CdCr2Te4 (space group Fd-3m) by r2SCAN+rVV10 -> theoretical bandgap 0.15 eV
CrTeI (space group I41md) by r2SCAN+rVV10 -> total magnetic moment per atom 1.00 Bohr magnetons per atom
TiSeF8 (space group Pna2_1) by r2SCAN+rVV10 -> volume per atom 14.1 Å^3/atom
Al2(CN2)3 (space group R-3c), (10-10) surface by r²SCAN -> surface energy σ 0.66 J/m²
SrGaRuO5 (space group C2/c) by r²SCAN -> volume per atom 12.9 Å^3/atom
Bi2SiTe5 (space group R-3m) by r2SCAN+rVV10 -> enthalpy of formation -0.07 eV atom⁻¹
Ti5CrIn2 (space group I4/mcm), u: 5.9, double counting: fixed, bands: pbesol, kelvin: 600 by PBEsol+DMFT at 600 K with U = 5.9 eV and a fixed double counting -> share of the density of states projected onto magnetic ions at the poorer gap edge in dynamical mean-field theory (0 if there is no gap or a wide band sets it) 0.00 %
LiMgMn3Si8B48 (space group Pm) by r²SCAN -> energy advantage of parallel spin alignment over the best alternative arrangement 6 meV per magnetic atom